DFT results

Within LDA, germanium replacing gallium (site 1 of 2) in ε-gallium selenide (1-in-16 replacement) is found to have a calculated gap between filled and empty levels of 0.000 eV.